Simulation summary

## CoSi2 [Fm-3m], randomly placed Ni atoms on Co sites, 25.1 per 100 lattice sites, or 75% of the Co sites
PBEsol results
closest Co···Co contact: 3.78 Å
closest Co···Ni contact: 3.76 Å
closest Co···Si contact: 2.27 Å
closest Ni···Ni contact: 3.76 Å
closest Ni···Si contact: 2.29 Å
closest Si···Si contact: 2.61 Å